Computed values

DFT (r2SCAN) predicts that MnAl3 (space group I4/mmm) has a formation energy of -0.22 eV per atom. When MnAl3 (phase not stated) is measured, the formation enthalpy is -15.3 kcal/mol (298 K). DFT (r2SCAN) predicts that the MoCr2Ba3O9 (10-10) surface (space group P63/mmc, hexagonal) has an E_surf of 1.26 J/m². the RPA on a second structure type (on r2SCAN's orbitals) predicts that δ-yttrium dihydride (space group Fm-3m, cubic) has a relative energy ΔE of the rutile-type structure (RPA) of 297 meV atom⁻¹ and an unsigned energy difference vs. the rutile (C4) structure type within the RPA of 297 meV atom⁻¹. r2SCAN+U predicts that V2HfO6 (space group Pbcn, orthorhombic) has a shear modulus G of 94 GPa and a Young's modulus (Y) of 241 GPa. DFT (r2SCAN) predicts that ThAsN (space group P21/m, monoclinic) has an incompressibility of 66 GPa. DFT (r2SCAN) gives Zr3Co8Cu (space group R3m) (no spin) a crystallographic density D_x of 8.77 g/cc, an energy of cohesion of 4.94 eV per atom and a D(E_F) of 0.94 per eV per atom. DFT (r2SCAN) gives Sr2NdRuO6 (space group P21/c) (remark: 4f moments left out) a net magnetization of 0.00 Bohr magnetons per atom. spin-polarised G0W0@HSE06 (with r2SCAN+U's spin-orbit coupling added) predicts that Ti2MnZnO6 (space group R3, rhombohedral) has a conduction band edge spin splitting (HSE06+G0W0 with SOC) of 0.00 eV, a fundamental gap from one-shot GW on top of HSE06 including spin–orbit effects of 4.11 eV and an onset of unoccupied d states measured from E_C (G0W0+SOC, HSE06 starting point) of 0.00 eV. r2SCAN+DMFT at 600 K with a fixed double counting, paramagnetic predicts that GaFe3Ge2 (space group P6/mmm, hexagonal) has a DMFT spectral gap in the paramagnetic state of 0.0 eV, an instantaneous local moment from dynamical mean-field theory of 2.029 μ_B and a long-time μ_loc (DMFT) of 1.22 μ_B. DFT (r2SCAN) predicts that the AlGaZnO4 (110) surface (space group Imma, orthorhombic) has an E_surf of 1.50 J/m². HSE06+D3 predicts that Na3BP2 (space group P21/c, monoclinic) has a calculated band gap of 2.68 eV. DFT (r2SCAN) gives the orthorhombic iron(II) disulfide (101) surface (spin-restricted) an ionization potential of 4.95 eV. DFT (r2SCAN) gives VTi2O5 (space group C2/c, monoclinic) (remark: the magnetic order is undecided) a net magnetization of 0.00 Bohr magnetons per atom. DFT (r2SCAN) gives Hf2MgC (space group P63/mmc, hexagonal) a volume per atom of 18.2 A^3/atom. derived from the RPA on the spins' coupling (on r2SCAN+U's orbitals) gives MnCd2Te3 (space group I-4m2, tetragonal) a RPA energy of the ferromagnetic state relative to the most stable antiparallel order of 19 meV per magnetic atom. DFT (r2SCAN) gives RhFeO4 (space group Cmmm, orthorhombic) a volume per atom of 9.9 A^3/atom.